Simulation summary

We ran DFT (PBE) on ZrSb2 (Fddd, orthorhombic) (-0.75% (100) biaxial strain) and found that its lattice parameter along the a axis is 5.660 Å, its b is 9.322 Å, its lattice parameter c is 10.60 Å, its calculated density is 7.953 g/cm^3, its nearest-neighbor distance averaged over all atoms is 3.080 Å and its shortest Sb–neighbor distance in the first coordination shell is 3.080 Å.
We ran LDA+U on HgF2 (Fm-3m, cubic) (cell parameters taken from CdF2) and found that its Hill shear modulus is 25.70 GPa, its E_VRH is 73.61 GPa, its second-order elastic constant C11 is 229.8 GPa, its second-order elastic constant C12 is 157.0 GPa and its second-order elastic constant C44 is 20.29 GPa.
When Ta2V3CN4 (Amm2, orthorhombic) is calculated with DFT (r2SCAN), the mean density of states in a window of roughly ±0.2 eV centred on E_F is 0.393 states/eV per atom.
When LaAgO2 (R-3m) is calculated with DFT (r2SCAN) (remark: doubtful), the hole conductivity effective mass (directional harmonic mean) is 3.064 m0.